First-principles data

MnFeNiB in I-4 by GGA-PBE => highest spin moment of any atom 1.760 Bohr magnetons